fluorinated m-HfO₂(-111) with 18.3 F/nm², reaction Hf(acac)2* + 2 F* → Hf vacancy + HfF2(acac)2(g) at a top Hf atom (originally bonded to 6 F; already out on the surface, 6.3 Å from its lattice site), in a rebuilt form of the surface, 1.31 nm² cell by RPBE//r²SCAN+rVV10 (remark: not checked against measurements; the surface has many rebuilt forms, and lower ones may exist; the surface is metastable, as it has a lower form) → desorption energy (E_des) of the etch product 0.36 eV